| Crystal | Symmetry | Theory | Result | measured |
|---|---|---|---|---|
| Cs2LiInCl6 | P-3m1 | r2SCAN | density 3.429 g/cm3; mean NN distance 2.761 Å; a 7.337 Å; cell length c 6.236 Å; average distance from the In site to its 6 nearest neighbors 2.527 Å | - |
| GaAsSiS | P3m1 | r2SCAN+D3(BJ) | density 3.819 g/cm3; mean NN distance 2.352 Å; a 3.640 Å; cell length c 7.760 Å; average distance from the S site to its 3 nearest neighbors 2.340 Å | - |
| triclinic ordered CuIn0.5Al0.5Se0.5S1.5 | P1, #1 | r2SCAN | density 4.492 g/cm3; mean NN distance 2.322 Å; a 5.474 Å; unit-cell edge length b 5.479 Å; cell length c 6.694 Å; average distance from the In site to its 4 nearest neighbors 2.510 Å | - |
| ZnSnAs2 | R3m | r2SCAN | density 5.478 g/cm3; mean NN distance 2.509 Å; a 4.153 Å; cell length c 20.33 Å; minimum distance from Sn to any other atom 2.569 Å | ZnSnAs2 (I-42d): density = 5.53 g/cm³ (298 K, pycnometry) |
| tetragonal YCu2GeAs | I4mm, #107 | r2SCAN | density 7.105 g/cm3; mean NN distance 2.552 Å; a 4.023 Å; cell length c 10.50 Å; average distance from the Cu site to its 4 nearest neighbors 2.433 Å | - |
| orthorhombic tin diselenide | C222_1, #20 | r2SCAN | density 4.269 g/cm3; mean NN distance 2.544 Å; a 6.040 Å; unit-cell edge length b 12.41 Å; cell length c 11.49 Å; average distance from the Sn site to its 4 nearest neighbors 2.553 Å | SnSe2 (trigonal, P-3m1): density = 6.01 g/cm³ |
| rhombohedral BiAlPAs | R3m, #160 | r2SCAN | density 5.159 g/cm3; mean NN distance 2.537 Å; a 4.030 Å; cell length c 46.94 Å; average distance from the Bi site to its 4 nearest neighbors 2.838 Å | - |
| BaCo2GeP | I4mm | r2SCAN | density 6.412 g/cm3; mean NN distance 2.433 Å; a 3.784 Å; cell length c 12.98 Å; average distance from the Ba site to its 12 nearest neighbors 3.437 Å | - |
| orthorhombic TiIrAuCu | Pmmm, #47 | r2SCAN | density 14.31 g/cm3; mean NN distance 2.646 Å; a 3.685 Å; unit-cell edge length b 3.799 Å; cell length c 4.151 Å; average distance from the Au site to its 12 nearest neighbors 2.745 Å | - |
| Au2AsPSe8 | P1 | r2SCAN+D3(BJ) | density 5.409 g/cm3; mean NN distance 2.306 Å; a 6.003 Å; unit-cell edge length b 7.401 Å; cell length c 8.086 Å; mean nearest-neighbour (NN) distance of phosphorus for a coordination number of 4 2.211 Å | - |
| rhombohedral ordered Hg0.2Zn0.8Se0.4Te0.6 | R3m, #160 | HSE06 | density 5.976 g/cm3; mean NN distance 2.566 Å; a 4.290 Å; cell length c 52.45 Å; average distance from the Hg site to its 4 nearest neighbors 2.699 Å | - |
| tetragonal AgCuIn2S4 | I-4, #82 | r2SCAN | density 4.812 g/cm3; mean NN distance 2.388 Å; a 5.672 Å; cell length c 11.36 Å; mean nearest-neighbour (NN) distance of sulfur for a coordination number of 4 2.460 Å | - |
| tetragonal Al5N2As3 | I-4m2, #119 | r2SCAN | density 3.838 g/cm3; mean NN distance 2.196 Å; a 3.684 Å; cell length c 24.72 Å; average distance from the Al site to the atoms in its nearest-neighbour shell 2.200 Å | - |
| orthorhombic CaPdAg | Imma, #74 | r2SCAN | density 6.991 g/cm3; mean NN distance 2.913 Å; a 5.471 Å; unit-cell edge length b 5.657 Å; cell length c 7.808 Å; average distance from the Ag site to its 6 nearest neighbors 2.760 Å | - |
| tetragonal Cs2KZrOH5 | I4mm, #107 | HSE06 | density 3.310 g/cm3; mean NN distance 2.316 Å; a 6.609 Å; cell length c 9.583 Å; average distance from the H site to the atoms in its nearest-neighbour shell 2.065 Å | - |
| monoclinic Ti2Ag3 | C2/m, #12 | r2SCAN | density 8.104 g/cm3; mean NN distance 2.868 Å; a 9.127 Å; lattice angle β of the conventional cell 133.9 deg; average distance from the Ag site to its 12 nearest neighbors 2.897 Å | - |